First-principles data

Hg2SSe (P3m1), +1% biaxial strain in the (0001) plane | Stillinger-Weber (force field) | strain energy Es 1.616 meV atom⁻¹ | average of the two in-plane principal stresses (tension taken as positive) 0.967 GPa
Ti3Fe5 (Im-3m), -1% biaxial strain in the (001) plane | SevenNet-0 (machine-learned potential) | strain energy Es 1.777 meV atom⁻¹ | average of the two in-plane principal stresses (tension taken as positive) -2.245 GPa
Al2PAs (R3m), -1% biaxial strain in the (0001) plane | r2SCAN | strain energy Es 2.625 meV atom⁻¹ | average of the two in-plane principal stresses (tension taken as positive) -1.917 GPa
CoNi4Si10 (C2/m), +1% biaxial strain in the (001) plane, other dimensions held | MACE-MPA-0 (machine-learned potential) | strain energy Es 3.046 meV atom⁻¹ | average of the two in-plane principal stresses (tension taken as positive) 3.533 GPa
CaCd2As2 (P-3m1), +3% biaxial strain in the (0001) plane | MACE-MPA-0 (machine-learned potential) | strain energy Es 14.66 meV atom⁻¹ | average of the two in-plane principal stresses (tension taken as positive) 3.001 GPa
NiCu7 (Fm-3m), +2% biaxial strain in the (001) plane, other dimensions held | GFN1-xTB (tight binding) | strain energy Es 5.828 meV atom⁻¹ | average of the two in-plane principal stresses (tension taken as positive) 2.764 GPa
Pb3ZrTi2O9 (Pm), +4.5% shear strain between [100] and [010] | MACE-MPA-0 (machine-learned potential) | strain energy Es 4.707 meV atom⁻¹ | shear stress 2.265 GPa
Cd3HgTe4 (P3m1), -0.5% biaxial strain in the (0001) plane | Stillinger-Weber (force field) | strain energy Es 0.414 meV atom⁻¹ | average of the two in-plane principal stresses (tension taken as positive) -0.395 GPa
lithiophilite (LMP), -2.4% biaxial strain in the (001) plane | PET-OMat-S (machine-learned potential) | strain energy Es 7.280 meV atom⁻¹ | average of the two in-plane principal stresses (tension taken as positive) -4.476 GPa
SnSi7 (P-43m), +1% biaxial strain in the (001) plane | revPBE | strain energy Es 1.924 meV atom⁻¹ | average of the two in-plane principal stresses (tension taken as positive) 1.388 GPa
indium(III) antimonide (InSb), +2% biaxial strain in the (001) plane | PBE | strain energy Es 4.578 meV atom⁻¹ | average of the two in-plane principal stresses (tension taken as positive) 0.996 GPa
W2Mo (Fmmm), +3% uniaxial strain along [100], other dimensions held | EAM (force field) | strain energy Es 20.88 meV atom⁻¹ | σ_uniaxial (tensile > 0) 13.45 GPa
L21 AuAgZn2, +2.4% biaxial strain in the (001) plane | PBEsol (remark: doubtful) | strain energy Es -0.918 meV atom⁻¹
3R-WS2 (R3m), -1% biaxial strain in the (10-10) plane | GFN1-xTB (tight binding) | strain energy Es 1.634 meV atom⁻¹ | average of the two in-plane principal stresses (tension taken as positive) -1.599 GPa
tetragonal calcium titanium oxide (I4/mcm), -3% uniaxial strain along [110] | PET-OMAD-S (machine-learned potential) | strain energy Es 9.237 meV atom⁻¹ | σ_uniaxial (tensile > 0) -9.251 GPa
SrFe2ZrO6 (Imm2), -0.5% biaxial strain in the (001) plane | MACE-MPA-0 (machine-learned potential) | strain energy Es 0.428 meV atom⁻¹ | average of the two in-plane principal stresses (tension taken as positive) -1.138 GPa
VNbC2 (P-6m2), -2% biaxial strain in the (0001) plane | PET-OMat-S (machine-learned potential) | strain energy Es 9.643 meV atom⁻¹ | average of the two in-plane principal stresses (tension taken as positive) -8.768 GPa
Sc4InN5 (C2/m), +1% uniaxial strain along [100] | PBEsol | strain energy Es 1.233 meV atom⁻¹ | σ_uniaxial (tensile > 0) 3.610 GPa
zirconium oxide (ZrO2) (P4_2/nmc), +2.4% biaxial strain in the (001) plane | PET-OMAD-S (machine-learned potential) | strain energy Es 20.71 meV atom⁻¹ | average of the two in-plane principal stresses (tension taken as positive) 12.02 GPa
marcasite-type RuSb2 (Pnnm), +0.75% biaxial strain in the (100) plane | PBEsol | strain energy Es 1.600 meV atom⁻¹ | average of the two in-plane principal stresses (tension taken as positive) 1.682 GPa
TlGaPAs (Pmm2), +1.5% biaxial strain in the (001) plane, other dimensions held | MACE-MPA-0 (machine-learned potential) | strain energy Es 4.104 meV atom⁻¹ | average of the two in-plane principal stresses (tension taken as positive) 1.643 GPa
MgZnO2 (R-3m), +0.8% biaxial strain in the (0001) plane | PBE+D3 | strain energy Es 1.284 meV atom⁻¹ | average of the two in-plane principal stresses (tension taken as positive) 2.593 GPa
tetragonal barium dioxide (I4/mmm), -2% biaxial strain in the (110) plane | PBE | strain energy Es 6.499 meV atom⁻¹ | average of the two in-plane principal stresses (tension taken as positive) -3.015 GPa
Cs2SnBr2I4 (Imm2), -1.6% uniaxial strain along [001] | PET-OMAD-S (machine-learned potential) | strain energy Es 0.531 meV atom⁻¹ | σ_uniaxial (tensile > 0) -0.276 GPa
AgAl4 (P-6m2), +2% biaxial strain in the (11-20) plane | EAM (force field) (remark: doubtful: it relaxed to a cell whose proportions differ from the given one's by over 8%) | strain energy Es 4.923 meV atom⁻¹ | average of the two in-plane principal stresses (tension taken as positive) 1.808 GPa
Si2GeSn (P-4m2), +1% biaxial strain in the (110) plane, other dimensions held | LDA | strain energy Es 2.386 meV atom⁻¹ | average of the two in-plane principal stresses (tension taken as positive) 1.626 GPa
MnZnTiO4 (Imma), -0.75% uniaxial strain along [001] | rigid-ion Morse (force field) | strain energy Es 0.272 meV atom⁻¹ | σ_uniaxial (tensile > 0) -1.020 GPa
tetragonal perovskite lead titanium oxide, -1.6% uniaxial strain along [001] | PBE | strain energy Es 0.487 meV atom⁻¹ | σ_uniaxial (tensile > 0) -0.415 GPa
CaZn2 (P6/mmm), -1% biaxial strain in the (0001) plane | r2SCAN (remark: doubtful) | strain energy Es 1.068 meV atom⁻¹
Te2As2S (C2/m), +1.2% biaxial strain in the (100) plane | PET-OMat-S+D3(BJ) (machine-learned potential) | strain energy Es 1.712 meV atom⁻¹ | average of the two in-plane principal stresses (tension taken as positive) 0.888 GPa
Sn3SiO8 (R-3), -3% biaxial strain in the (10-10) plane | rigid-ion Morse (force field) | strain energy Es 27.68 meV atom⁻¹ | average of the two in-plane principal stresses (tension taken as positive) -15.09 GPa
WNbVSi6 (P2), -1.6% uniaxial strain along [001] | SevenNet-l3i5 (machine-learned potential) | strain energy Es 2.129 meV atom⁻¹ | σ_uniaxial (tensile > 0) -3.131 GPa